| Formula | Symmetry | System | Method | Result |
|---|---|---|---|---|
| cubic Be2Sc | #227 | under an applied pressure of 9 GPa | PET-OMat-S (machine-learned potential) | V/N 12 Å^3/atom |
| tetragonal CsBiZr2O6 | #123 | - | DFT (PBE) | cell parameter a 4.215 Å; lattice constant c 8.341 Å; mass density 6.950 g/cc; ⟨d_NN⟩ 2.251 Å |